Calculated properties

Calculations on an H atom (of a hydroxyl; nearest O at 0.978 and 1.97 Å; its O has Zn at 1.96 Å (which has 5 O), Zn at 2.10 Å (4 O), In at 2.25 Å (5 O)) at interstitial H (charge -1; as a hydroxyl; nearest metals Zn at 2.4 Å, In at 2.6 Å, In at 2.6 Å, Zn at 2.8 Å and In at 3.2 Å) in InGaZnO4 in the amorphous phase with HSE06 on r2SCAN geometries (remark: such values missed their lab check, which had only other elements; a learned potential made the glass; it may ionize in a larger cell; metals trap two of the electrons, and in HSE06 such forms are almost never as stable as charge +1; includes a lasting rearrangement of the glass) yield a C_Q(²H) of 0.258 MHz and an EFG asymmetry parameter η of 0.06.